Calculated properties

Crystal	System	Functional	Remark	Energy relative to the average of the two neighboring charge states (positive if this form is never stable) [eV]
InGaZnO4 (amorphous)	O vacancy holding two H (charge +1; as H2; the missing O was bonded to 2 In and 1 Ga; nearest metals In at 2.1 Å, Ga at 2.3 Å, In at 3.0 Å, Ga at 3.7 Å and Ga at 3.8 Å)	HSE06	not checked against measurements; a learned potential made the glass; it may ionize in a larger cell	1.63